Computed values

crystal; symmetry; functional; V/N [Å3/atom]
CaNi3Se4; P21/c; r2SCAN; 19